Calculated properties

## BHBr₂ adsorbate on Mo(321)
optB88-vdW//rev-vdW-DF2 results
remark: the same calculation in rev-vdW-DF2 missed its lab check on binding energies
adsorption Gibbs free energy ΔG_ads(T, p) at T = 200 °C and p = 10 Pa, harmonic approximation: -1.49 eV
adsorption Gibbs free energy ΔG_ads(T, p) at T = 300 °C and p = 10 Pa, harmonic approximation: -1.24 eV
adsorption Gibbs free energy ΔG_ads(T, p) at T = 400 °C and p = 10 Pa, harmonic approximation: -0.98 eV